Q: What does DD-PBE0 on HSE06 geometries give for Mg on Hf's site next to Ti on Hf's site in HfO2 (Pca21) (charge -1, spin 1/2, about C1 symmetry, nucleus: Hf with 7 O at 2.03 to 2.27 Å, 2.24 Å from the atom with the most spin) (remark: this charge is never the stable one; the electron may be partly the host's own)?
A: The site spin magnetisation (Voronoi-cell integration) is -0.011 electrons.

Task: estimate the PBEsol on HSE06 geometries result for a F dopant on an O site next to a F dopant on an O site (F_O–F_O) in rutile TiO2 (charge +1, spin 1/2, about C1 symmetry, nucleus: Ti with 6 O at 2.01 to 2.04 Å, with the most spin) (remark: this charge is never the stable one).
Answer: site spin magnetisation (Voronoi-cell integration) 0.376 electrons